The reaction N-MoCl4* + NH3 + NH3 → N-MoCl3(NH2)* + NH3·HCl (co-reactant's ligand exchange; following N-H* + MoCl5 → N-MoCl4* + HCl; the grafted Mo is bonded to one N of the surface; one surface proton has also moved) on β-Si$_{3}$N$_{4}$(0001) terminated with 6.0 NH$_{2}$ and 6.0 NH groups per nm² (1.50 nm² cell) was studied in HSE06-D3(BJ)//r²SCAN+rVV10 (remark: r2SCAN+rVV10 missed its lab check on barriers; the saddle may be that of another motion), where its activation barrier (from the adsorbed state) equals 0.94 eV, its transition-state energy (relative to the separated reactants) equals -0.32 eV and its reverse barrier (from an intermediate) equals 0.52 eV.